Computed values

Compound; Case; Method; Remark; Result
oxygen vacancy with incorporated nitrogen near the interface between amorphous SiO2 and the amorphous InGaZnO4 beneath it; 1.2 Å from interface 2 on the amorphous InGaZnO4 side; HSE; "one site in one model; this method missed its lab check"; (0/-1) charge transition level above the a-InGaZnO4 VBM 1.31 eV
O interstitial near the amorphous HfO2/amorphous InGaZnO4 interface; 0.5 Å into the amorphous HfO2 from interface 1, bonded to 1 O + 1 Zn at charge +2, bonded to 1 Hf + 1 In + 1 Zn at charge -2; HISS; "one site in one model; includes a wider rearrangement of the stack; the defect moves or rebonds away from this site; not converged with the cell's size; its depth differs with its charge; the same calculation in HSE06 missed its lab check"; (0/-2) charge transition level above the a-InGaZnO4 VBM 2.35 eV
oxygen vacancy with incorporated sulfur near the interface between amorphous Al2O3 and the amorphous InGaZnO4 beneath it; 0.4 Å from interface 2 on the amorphous Al2O3 side; HSE; "one site in one model; includes a wider rearrangement of the stack; its depth differs with its charge; this method missed its lab check"; (+4/+2) charge transition level above the a-InGaZnO4 VBM 1.27 eV